Within r2SCAN+rVV10, cubic AlSb(110) on a cubic GeTe(100) substrate is found to have an ideal work of separation of 0.662 J m⁻², a smallest cross-interface atomic separation of 2.69 Å and an interface dipole of 0.328 eV.